Relaxed structures from a DFT study of the Si vacancy at the C core of the 90° Shockley partial in SiC (F-43m)

They can include metastable forms and reference structures, such as a clean host or a free molecule. Learned potentials proposed many of the starting structures, and made any amorphous part.

The defect in the dipole's cell (C288Si287, charge +1, net moment 1 μB), relaxed in r2SCAN:
575
Lattice="15.0888 -15.1411 0.0158 16.9147 15.1411 -0.0209 0 0 12.3218" pbc="T T T"
C 8.441 -7.883 0.009
C 19.137 -7.871 0.007
Si 15.612 -7.253 0.006
Si 20.903 -7.262 0.009
C 15.659 -5.361 0.008
C 20.933 -5.389 0.019
Si 22.697 -4.808 0.044
Si 6.599 -4.693 0.006
Si 17.449 -4.73 0.009
C 6.521 -2.803 0.002
C 12.207 -2.824 0.003
C 17.575 -2.842 0.005
Si 2.862 -2.194 0.002
Si 14.049 -2.197 0.008
Si 19.379 -2.211 0.001
C 2.598 -0.308 0.023
C 14.306 -0.314 0.011
Si 16.105 0.323 0.003
Si 6.044 0.359 0.014
C 16.281 2.212 0.008
C 21.659 2.17 0.014
C 11.071 2.342 -0.004
Si 18.079 2.846 0.01
Si 12.825 2.893 0.006
C 18.152 4.736 0.007
C 23.541 4.678 0.021
C 12.866 4.761 0.009
Si 25.344 5.328 -0.005
Si 14.629 5.375 0.006
Si 19.947 5.361 0.01
C 9.336 7.234 0
C 14.633 7.253 0.003
C 19.963 7.258 0
Si 11.095 7.846 0.008
Si 16.397 7.888 -0.003
Si 21.754 7.891 0.001
C 11.064 9.729 0.021
C 16.354 9.775 -0.013
C 21.727 9.792 -0.01
Si 18.12 10.411 -0.015
C 22.759 -2.936 0.068
Si 24.487 -2.341 0.12
Si 10.919 0.496 0.142
Si 23.504 2.754 0.063
C 24.984 -0.524 0.599
Si 8.814 0.5 1.167
C 26.529 -0.497 1.282
C 9.415 -2.732 1.448
C 13.032 -12.938 1.524
Si 14.8 -12.298 1.537
C 14.73 -10.409 1.542
C 20.026 -10.371 1.531
Si 11.126 -9.804 1.543
Si 16.5 -9.774 1.544
C 11.13 -7.887 1.541
C 16.491 -7.886 1.546
C 21.773 -7.89 1.543
Si 12.932 -7.254 1.545
Si 18.26 -7.254 1.548
C 12.975 -5.352 1.547
C 7.551 -5.295 1.542
Si 9.371 -4.66 1.505
Si 14.782 -4.729 1.549
C 3.813 -2.811 1.547
Si 26.939 -2.328 1.524
Si 11.348 -2.152 1.53
Si 16.717 -2.204 1.548
C 16.937 -0.317 1.548
Si 18.749 0.315 1.536
Si 30.132 0.31 1.475
C 3.252 2.228 1.527
C 13.65 2.218 1.548
C 8.447 2.315 1.467
Si 26.251 2.726 1.533
Si 4.975 2.9 1.514
Si 10.199 2.94 1.528
C 15.495 4.736 1.547
C 26.236 4.664 1.528
C 10.217 4.79 1.541
Si 6.692 5.393 1.51
Si 11.986 5.378 1.544
Si 17.273 5.369 1.547
C 11.981 7.247 1.548
C 17.286 7.261 1.539
C 22.665 7.255 1.543
Si 13.742 7.874 1.539
Si 19.067 7.895 1.538
C 13.697 9.754 1.529
C 19.033 9.79 1.529
Si 15.448 10.398 1.52
Si 20.815 10.434 1.528
C 15.332 12.284 1.493
Si 17.081 12.932 1.502
C 16.853 14.822 1.495
Si 23.543 -7.309 1.557
Si 7.545 -7.228 1.552
C 23.542 -5.463 1.568
C 18.298 -5.371 1.552
Si 25.284 -4.85 1.614
Si 20.069 -4.757 1.558
C 20.158 -2.873 1.559
C 14.898 -2.837 1.553
Si 21.922 -2.277 1.584
Si 5.603 -2.144 1.563
C 22.14 -0.388 1.55
C 5.325 -0.258 1.609
C 11.764 -0.3 1.595
Si 3.468 0.342 1.555
Si 13.509 0.326 1.568
C 24.366 2.096 1.643
C 18.953 2.204 1.551
Si 15.427 2.848 1.551
Si 20.778 2.818 1.56
C 20.84 4.719 1.553
Si 22.649 5.333 1.564
C 25.255 -3.013 1.672
Si 23.886 0.22 1.881
C 9.095 -0.277 2.896
Si 27.391 0.266 2.927
Si 8.604 -2.104 3.021
C 29.26 -0.337 2.984
C 27.233 2.162 3.041
Si 29.024 2.819 3.043
Si 7.574 2.941 3.015
C 7.576 4.796 3.045
C 18.002 12.298 3.049
Si 14.446 12.918 3.034
C 15.702 -12.928 3.076
Si 17.455 -12.289 3.085
C 12.046 -10.423 3.079
C 17.389 -10.405 3.084
Si 13.831 -9.782 3.081
Si 19.144 -9.765 3.081
C 8.442 -7.882 3.089
C 13.825 -7.887 3.084
C 19.13 -7.892 3.086
Si 15.609 -7.257 3.086
Si 20.892 -7.282 3.085
Si 10.239 -7.228 3.079
C 15.653 -5.366 3.089
C 20.906 -5.423 3.094
C 10.262 -5.301 3.069
Si 22.668 -4.858 3.099
Si 12.09 -4.703 3.088
Si 17.437 -4.736 3.092
Si 6.651 -4.634 3.088
C 22.679 -3.031 3.106
C 27.828 -2.903 3.076
C 12.178 -2.806 3.1
C 17.548 -2.848 3.095
C 6.642 -2.667 3.087
Si 2.85 -2.197 3.078
Si 14.042 -2.192 3.1
Si 19.332 -2.223 3.097
C 2.605 -0.307 3.076
C 14.307 -0.309 3.125
C 19.546 -0.335 3.092
Si 0.801 0.322 3.052
Si 10.869 0.344 3.097
Si 16.112 0.322 3.108
Si 21.332 0.271 3.069
C 11.015 2.235 3.064
C 16.286 2.211 3.093
C 21.653 2.159 3.116
C 5.816 2.349 3.066
Si 18.083 2.844 3.093
Si 12.79 2.851 3.082
C 12.844 4.735 3.084
C 18.157 4.738 3.087
C 23.543 4.682 3.122
Si 25.35 5.331 3.077
Si 9.339 5.388 3.077
Si 14.616 5.362 3.084
Si 19.952 5.365 3.09
C 9.337 7.242 3.086
C 14.622 7.246 3.079
C 19.973 7.27 3.079
Si 11.103 7.839 3.097
Si 16.39 7.885 3.076
Si 21.769 7.911 3.079
C 11.086 9.692 3.116
C 16.347 9.774 3.064
C 21.758 9.833 3.068
Si 12.819 10.357 3.078
Si 18.113 10.41 3.063
Si 6.006 0.498 3.212
Si 23.526 2.76 3.176
Si 24.354 -2.358 3.256
C 23.846 -0.526 3.725
Si 8.102 0.506 4.25
C 22.323 -0.504 4.443
C 26.744 -0.385 4.512
Si 30.143 0.309 4.548
C 13.029 -12.939 4.605
Si 14.801 -12.301 4.616
C 14.73 -10.41 4.622
C 20.024 -10.367 4.631
Si 11.15 -9.778 4.62
Si 16.5 -9.775 4.625
C 11.143 -7.871 4.618
C 16.49 -7.888 4.627
C 21.776 -7.886 4.625
Si 18.259 -7.257 4.626
Si 23.544 -7.296 4.639
Si 7.544 -7.226 4.63
Si 12.94 -7.246 4.623
C 12.982 -5.35 4.624
C 18.295 -5.376 4.632
C 23.546 -5.44 4.649
C 7.55 -5.297 4.627
Si 20.065 -4.769 4.632
Si 9.369 -4.661 4.621
Si 14.787 -4.728 4.631
C 20.151 -2.894 4.64
C 3.795 -2.829 4.614
C 14.907 -2.84 4.637
C 9.407 -2.733 4.62
Si 21.915 -2.331 4.623
Si 26.954 -2.277 4.615
Si 16.722 -2.203 4.642
Si 5.567 -2.144 4.622
C 16.958 -0.318 4.647
Si 3.404 0.334 4.639
Si 18.759 0.316 4.64
C 3.244 2.228 4.616
C 13.638 2.22 4.628
C 18.953 2.206 4.638
C 8.434 2.317 4.551
Si 15.424 2.846 4.629
Si 20.774 2.823 4.639
Si 26.338 2.811 4.618
Si 4.971 2.905 4.618
Si 10.192 2.894 4.602
C 15.491 4.735 4.625
C 20.839 4.723 4.634
C 26.278 4.713 4.611
C 10.213 4.761 4.612
Si 6.694 5.392 4.596
Si 11.981 5.363 4.627
Si 17.272 5.367 4.625
Si 22.644 5.35 4.64
C 11.984 7.231 4.634
C 17.284 7.259 4.617
C 22.663 7.265 4.623
Si 13.744 7.864 4.621
Si 19.065 7.891 4.617
C 13.707 9.741 4.614
C 19.028 9.785 4.605
Si 15.454 10.397 4.604
Si 20.808 10.425 4.606
C 15.345 12.287 4.588
Si 17.092 12.933 4.59
C 16.873 14.824 4.569
Si 25.299 -4.841 4.669
C 25.279 -2.993 4.74
Si 11.306 -2.154 4.655
C 5.151 -0.282 4.678
C 11.585 -0.27 4.701
Si 13.447 0.338 4.66
C 24.559 2.136 4.724
Si 25.009 0.251 4.902
C 7.82 -0.284 5.962
Si 27.574 0.26 6.05
C 10.279 -5.324 6.149
Si 8.319 -2.137 6.092
C 19.682 -0.335 6.144
C 29.354 -0.342 6.106
Si 21.555 0.264 6.098
C 27.265 2.155 6.146
C 5.867 2.255 6.143
Si 29.042 2.832 6.139
Si 7.583 2.928 6.103
C 7.575 4.786 6.131
C 16.355 9.777 6.147
C 21.726 9.794 6.15
Si 18.12 10.412 6.145
C 18.016 12.301 6.135
Si 14.451 12.906 6.135
C 15.698 -12.927 6.162
Si 17.45 -12.286 6.167
C 12.053 -10.413 6.162
C 17.39 -10.398 6.166
Si 13.837 -9.776 6.165
Si 19.144 -9.745 6.163
C 8.445 -7.875 6.17
C 13.829 -7.88 6.166
C 19.139 -7.87 6.167
Si 15.615 -7.251 6.169
Si 20.906 -7.26 6.165
Si 10.246 -7.235 6.159
C 15.661 -5.359 6.173
C 20.935 -5.384 6.174
Si 22.701 -4.798 6.181
Si 6.599 -4.691 6.166
Si 12.1 -4.712 6.164
Si 17.45 -4.73 6.175
C 22.766 -2.911 6.188
C 27.812 -2.927 6.168
C 6.52 -2.802 6.162
C 12.21 -2.821 6.167
C 17.58 -2.84 6.186
Si 2.863 -2.194 6.164
Si 14.053 -2.195 6.175
Si 19.385 -2.217 6.186
C 2.599 -0.307 6.187
C 14.313 -0.312 6.18
Si 0.793 0.322 6.156
Si 16.117 0.324 6.178
Si 6.042 0.359 6.175
C 16.284 2.213 6.173
C 21.701 2.16 6.157
C 11.07 2.342 6.157
Si 18.084 2.844 6.174
Si 23.544 2.778 6.197
Si 12.824 2.894 6.166
C 18.153 4.735 6.169
C 23.55 4.694 6.177
C 12.866 4.76 6.167
Si 25.354 5.342 6.153
Si 9.341 5.377 6.151
Si 14.628 5.375 6.166
Si 19.948 5.359 6.17
C 9.338 7.236 6.161
C 14.633 7.254 6.162
C 19.963 7.257 6.161
Si 11.104 7.834 6.176
Si 16.397 7.889 6.157
Si 21.753 7.894 6.161
C 11.083 9.706 6.194
Si 12.829 10.347 6.155
Si 24.517 -2.351 6.339
Si 10.917 0.496 6.304
C 25.096 -0.546 6.684
Si 8.812 0.5 7.328
C 26.596 -0.516 7.433
C 9.414 -2.73 7.609
C 8.446 2.315 7.628
C 13.04 -12.936 7.696
Si 14.806 -12.295 7.703
C 14.735 -10.405 7.705
C 20.027 -10.366 7.692
Si 11.134 -9.796 7.703
Si 16.505 -9.769 7.706
C 11.135 -7.881 7.702
C 16.499 -7.879 7.708
C 21.777 -7.882 7.703
Si 23.544 -7.309 7.713
Si 7.546 -7.225 7.713
Si 12.937 -7.249 7.707
Si 18.271 -7.244 7.708
C 18.319 -5.358 7.715
C 23.548 -5.448 7.723
C 7.551 -5.293 7.703
C 12.98 -5.348 7.71
Si 9.372 -4.658 7.667
Si 14.789 -4.724 7.714
Si 20.094 -4.74 7.716
C 20.238 -2.856 7.742
C 3.815 -2.811 7.709
C 14.908 -2.832 7.721
Si 22.029 -2.258 7.739
Si 26.949 -2.344 7.732
Si 11.348 -2.151 7.691
Si 16.733 -2.198 7.722
Si 5.603 -2.143 7.724
C 22.275 -0.373 7.73
C 16.982 -0.313 7.716
Si 3.468 0.344 7.719
Si 13.509 0.328 7.73
Si 18.823 0.316 7.709
Si 30.146 0.312 7.664
C 3.253 2.23 7.689
C 13.65 2.22 7.709
C 18.974 2.204 7.709
Si 26.28 2.75 7.688
Si 20.8 2.808 7.714
Si 4.976 2.902 7.676
Si 10.198 2.939 7.689
Si 15.427 2.851 7.712
C 15.494 4.738 7.707
C 20.849 4.713 7.708
C 26.246 4.678 7.687
C 10.218 4.79 7.702
Si 22.652 5.34 7.719
Si 6.693 5.397 7.671
Si 11.989 5.369 7.706
Si 17.273 5.371 7.706
C 11.989 7.233 7.712
C 17.287 7.262 7.7
C 22.666 7.259 7.702
Si 13.748 7.865 7.703
Si 19.068 7.895 7.698
C 13.71 9.743 7.698
C 19.034 9.791 7.69
Si 15.459 10.395 7.688
Si 20.816 10.434 7.689
C 15.356 12.281 7.672
Si 17.097 12.932 7.674
C 16.863 14.822 7.674
Si 25.302 -4.895 7.768
C 5.325 -0.257 7.771
C 11.764 -0.299 7.756
C 24.402 2.14 7.781
Si 24.03 0.283 7.872
C 25.197 -3.015 7.995
C 9.094 -0.277 9.057
Si 27.321 0.256 9.1
C 15.706 -12.924 9.242
Si 17.459 -12.284 9.249
C 12.042 -10.425 9.241
C 17.395 -10.396 9.246
Si 13.831 -9.781 9.244
Si 19.151 -9.755 9.243
C 8.443 -7.88 9.25
C 13.828 -7.885 9.245
C 19.145 -7.873 9.248
Si 15.616 -7.251 9.248
Si 20.911 -7.264 9.248
Si 10.239 -7.228 9.24
C 10.263 -5.3 9.229
Si 12.09 -4.702 9.249
Si 6.652 -4.634 9.249
C 27.845 -2.917 9.244
C 6.642 -2.667 9.248
Si 2.856 -2.196 9.243
Si 8.603 -2.104 9.182
C 2.608 -0.306 9.243
C 29.224 -0.339 9.163
Si 0.805 0.324 9.224
C 11.015 2.234 9.225
C 16.29 2.215 9.249
C 27.218 2.155 9.206
C 5.817 2.35 9.227
Si 18.09 2.845 9.249
Si 29.017 2.816 9.209
Si 7.574 2.942 9.176
Si 12.79 2.85 9.243
C 12.845 4.732 9.247
C 18.159 4.739 9.245
C 7.576 4.798 9.205
Si 25.35 5.334 9.236
Si 9.34 5.388 9.237
Si 14.618 5.359 9.246
Si 19.955 5.364 9.246
C 9.337 7.246 9.246
C 14.626 7.242 9.244
C 19.975 7.268 9.238
Si 16.394 7.882 9.239
Si 21.77 7.91 9.24
C 16.353 9.771 9.23
C 21.759 9.833 9.23
Si 12.833 10.344 9.243
Si 18.118 10.409 9.227
C 18.011 12.298 9.217
Si 14.454 12.918 9.202
C 15.667 -5.359 9.251
C 20.942 -5.38 9.256
Si 22.712 -4.847 9.266
Si 17.458 -4.724 9.254
C 22.974 -2.928 9.276
C 12.178 -2.804 9.261
C 17.59 -2.836 9.259
C 24.449 -2.824 9.3
Si 14.042 -2.189 9.259
Si 19.396 -2.205 9.269
C 14.312 -0.306 9.281
C 19.655 -0.323 9.273
Si 10.867 0.344 9.257
Si 16.122 0.327 9.261
Si 21.502 0.285 9.303
C 21.677 2.174 9.279
Si 23.519 2.775 9.323
C 23.546 4.69 9.274
Si 11.111 7.821 9.258
C 11.096 9.677 9.274
Si 6.007 0.499 9.373
Si 8.102 0.507 10.411
C 25.157 -2.945 10.634
C 26.53 -0.405 10.645
Si 26.888 -2.271 10.705
Si 30.115 0.31 10.713
C 8.435 2.317 10.711
C 15.348 12.285 10.748
C 16.858 14.825 10.733
C 13.022 -12.939 10.768
Si 14.797 -12.3 10.779
C 14.73 -10.408 10.784
C 20.026 -10.364 10.792
Si 11.136 -9.791 10.782
Si 16.502 -9.771 10.786
C 11.137 -7.879 10.778
C 16.497 -7.881 10.788
C 21.777 -7.883 10.787
Si 12.937 -7.25 10.783
Si 23.543 -7.303 10.804
Si 7.544 -7.229 10.791
Si 18.27 -7.245 10.789
C 12.981 -5.352 10.783
C 18.32 -5.358 10.792
C 23.542 -5.44 10.814
C 7.55 -5.299 10.788
Si 25.288 -4.862 10.805
Si 9.368 -4.662 10.781
Si 14.789 -4.727 10.788
Si 20.099 -4.739 10.8
C 20.256 -2.856 10.786
C 3.798 -2.83 10.777
C 14.909 -2.838 10.791
C 9.406 -2.734 10.78
Si 22.068 -2.257 10.824
Si 11.304 -2.154 10.815
Si 16.727 -2.199 10.791
Si 5.569 -2.145 10.785
C 22.434 -0.407 10.823
C 5.154 -0.282 10.84
C 16.963 -0.314 10.793
Si 3.408 0.335 10.801
Si 13.445 0.338 10.815
Si 18.769 0.321 10.79
C 3.247 2.229 10.778
C 13.639 2.22 10.788
C 18.953 2.211 10.793
Si 15.425 2.846 10.787
Si 20.772 2.83 10.803
Si 26.297 2.775 10.774
Si 4.973 2.907 10.779
Si 10.192 2.894 10.762
C 15.492 4.734 10.787
C 20.838 4.726 10.793
C 26.257 4.691 10.77
C 10.213 4.762 10.773
Si 22.645 5.346 10.802
Si 6.694 5.394 10.757
Si 11.983 5.36 10.79
Si 17.273 5.367 10.785
C 11.985 7.229 10.797
C 17.286 7.257 10.779
C 22.663 7.262 10.785
Si 13.747 7.861 10.785
Si 19.067 7.89 10.778
C 13.709 9.737 10.779
C 19.03 9.783 10.768
Si 15.456 10.396 10.767
Si 20.81 10.424 10.768
Si 17.092 12.933 10.753
C 11.583 -0.27 10.859
C 24.481 2.106 10.863
Si 24.639 0.204 11.103
C 7.821 -0.285 12.123
C 29.279 -0.34 12.247
Si 27.451 0.257 12.183
C 15.698 -12.927 12.32
Si 17.449 -12.286 12.327
C 12.042 -10.42 12.322
C 17.389 -10.398 12.327
Si 13.829 -9.78 12.325
Si 19.143 -9.746 12.325
C 13.824 -7.884 12.325
Si 10.241 -7.241 12.32
C 10.276 -5.328 12.309
Si 12.098 -4.715 12.323
C 27.77 -2.914 12.27
Si 29.506 -2.23 12.282
Si 8.319 -2.138 12.253
C 19.616 -0.328 12.313
Si 0.791 0.322 12.311
Si 21.462 0.276 12.306
C 27.231 2.149 12.298
C 5.869 2.255 12.304
Si 29.019 2.823 12.296
Si 7.584 2.928 12.264
C 7.575 4.786 12.291
Si 9.341 5.377 12.312
Si 12.812 10.358 12.304
C 18.014 12.3 12.295
